Computed values

| formula | case | functional | remark | electric quadrupole coupling constant C_Q of the O-17 nucleus [MHz] |
|---|---|---|---|---|
| amorphous oxide with a metal composition of In:Ga:Zn = 1:2:1 | O atom (bonded to 1 Ga and 3 Zn; 3.39 Å from the defect) at an O vacancy (charge +2; the missing O was bonded to 2 Ga and 2 Zn; nearest metals Ga at 2.1 Å, Zn at 2.2 Å, Zn at 2.5 Å, Ga at 2.6 Å and Ga at 3.4 Å) | HSE06 on r2SCAN geometries | such values missed their lab check; a learned potential made the glass | -3.17 |